Calculated properties

r2SCAN predicts that Hf3SnO8 (P-1) has an energy relative to the C222 ordering of -2.302 meV/atom.